DFT results

ordered AuBr0.5Cl0.5 in I4_1md, no. 109
functional: r²SCAN
E_form: -0.28 eV atom⁻¹

ordered Zn0.25Hg0.75Te in P-43m, no. 215
functional: HSE
calculated energy band gap: 0.41 eV

ZrWN2 in P-6, no. 174
functional: PET-OMat-S (machine-learned potential)
E_form: -1.06 eV atom⁻¹

CdBrI in P3m1, no. 156
functional: PBE+D3(BJ)
E_form: -0.95 eV atom⁻¹

TiNbCN in P3m1, (11-20) surface, 5.9 Å film
functional: GGA-PBEsol
mean nearest-neighbour distance: 2.029 Å
vertical distance between the film's topmost and bottommost nuclei: 4.293 Å
minimum nearest-neighbour distance: 1.927 Å

silica in Ima2, no. 46
functional: GGA-PBEsol
unit-cell parameter a: 9.882 Å
b: 8.568 Å
c-axis length: 5.122 Å

ScAgP2S6 in P-31c, no. 163, freestanding sheet, 2-layer
functional: GGA-PBEsol
ionisation energy: 6.12 eV

ordered Ge0.5Si2.5N4 in I-4, no. 82, neutral Si vacancy defect (Vac_Si) (site 1 of 2), calculated in a cell of 56 atoms
functional: DFT-LDA
average outward relaxation of the first-neighbor shell around the defect: 0.133 Å
largest displacement magnitude among host-lattice atoms: 0.239 Å